Calculated properties

We ran r²SCAN on the (110) tetragonal TeZr₃ surface in P4/mmm (5.2 Å film) and found that its mean nearest-neighbour (NN) spacing is 2.944 Å, its slab thickness between the outermost nuclei is 3.592 Å and its separation of the closest pair of atoms is 2.895 Å.

We ran GGA-PBEsol on the (010) monoclinic C₄CrHf₂Ti surface in C2/m (6.3 Å film) and found that its mean nearest-neighbour (NN) spacing is 1.992 Å, its slab thickness between the outermost nuclei is 4.681 Å and its separation of the closest pair of atoms is 1.858 Å.

We ran r²SCAN on the (110) orthorhombic CoMgZr surface in Cmcm (12.4 Å film) and found that its mean nearest-neighbour (NN) spacing is 2.516 Å, its slab thickness between the outermost nuclei is 11.77 Å and its separation of the closest pair of atoms is 2.290 Å.

We ran r²SCAN on the (110) tetragonal Al₈Cu surface in I4/mmm (11.9 Å film) and found that its mean nearest-neighbour (NN) spacing is 2.737 Å, its slab thickness between the outermost nuclei is 9.910 Å and its separation of the closest pair of atoms is 2.719 Å.

When the (11-20) rhombohedral Ga₂SeY₂ surface in R-3m (8.2 Å film) is calculated with r²SCAN, the mean nearest-neighbour (NN) spacing is 2.705 Å, the slab thickness between the outermost nuclei is 6.588 Å and the separation of the closest pair of atoms is 2.418 Å.

When the (010) orthorhombic Hf₂MoPtSi₂ surface in Pmn2₁ (13.4 Å film) is calculated with r²SCAN, the mean nearest-neighbour (NN) spacing is 2.557 Å, the slab thickness between the outermost nuclei is 12.87 Å and the separation of the closest pair of atoms is 2.425 Å.

When the (100) facet of tetragonal silver antimony sulfide (AgSbS₂) in P4mm (8.2 Å film) is calculated with r²SCAN, the mean nearest-neighbour (NN) spacing is 2.455 Å, the slab thickness between the outermost nuclei is 5.439 Å and the separation of the closest pair of atoms is 2.364 Å.

When the (110) cubic IK₂O₆Y surface in Fm-3m (5.8 Å film) is calculated with HSE, the mean nearest-neighbour (NN) spacing is 2.032 Å, the slab thickness between the outermost nuclei is 5.570 Å and the separation of the closest pair of atoms is 1.792 Å.